{"formula": "Al3Ag4", "sg": "I4mm", "case": "Sn(Al) (site 3 of 3), sublattice concentration 1/15", "xc": "HSE", "substitution energy E_sub [eV]": 0.62}
{"formula": "Bi2Ge3O9", "sg": "P63/m", "case": "Ru(Ge), sublattice concentration 1/6", "xc": "r²SCAN+rVV10", "substitution energy E_sub [eV]": 3.68}
{"formula": "ScTi5Co6", "sg": "Immm", "case": "neutral Ti vacancy (site 1 of 3), 24-atom cell", "xc": "r²SCAN", "average outward relaxation of the first-neighbor shell around the defect [angstrom]": 0.155, "displacement d_max of the most displaced host atom [angstrom]": 0.226}
{"formula": "In5AsSb4", "sg": "Cm", "case": "neutral In-on-Sb antisite (site 2 of 4), 30-atom cell", "xc": "r²SCAN", "theoretical HOMO-LUMO energy gap ΔEHL [eV]": 0.000}